First-principles data

formula	symmetry	case	theory	theoretical max. energy gap near EF [eV]	theoretical E_LUMO − E_HOMO [eV]
Na2PbGeSe4	#8	neutral missing Na atom (v(Na)), simulation box of 32 atoms	DFT (PBEsol)	1.380	0.000